Substitutional Nb in diamond cubic Si (1 in every 32 substituted) was studied in r2SCAN, where its a-axis length equals 5.468 Å, its average of the 4 shortest interatomic distances from the doping site equals 2.514 Å and its volumetric strain based on volume per atom equals 1.563 %. Au substituting for Pt (site 2 of 5) in V3FePt12 (P4/mmm) (4.17% Au) was studied in vdW-DF-cx, where its density of states within about 0.4 eV of the Fermi energy equals 1.114 states/eV per atom, its spin polarisation of the electronic states near the Fermi level equals 22.91 %, its net magnetic moment of the simulation cell (spin only) equals 15.35 Bohr magnetons and its highest spin moment of any atom equals 3.208 Bohr magnetons.